Calculated properties

Crystal  System  Theory  Remark  Harmonic wavenumber (intensity-weighted mean) [cm-1]
α-cristobalite SiO2(101) surface with 4.9 single silanol groups per nm²  band of the O-H stretch of weakly hydrogen-bonded OH bonded to Si (the higher in wavenumber of 2 such; 2 modes per cell) at the reacting site before the step O-H* + Ru(EtCp)(dmpd) → O-Ru(EtCp)* + Hdmpd (dmpd = 2,4-dimethylpentadienyl), computational cell 1.6 nm² in area  rev-vdW-DF2  such values missed their lab check in r2SCAN+rVV10  3622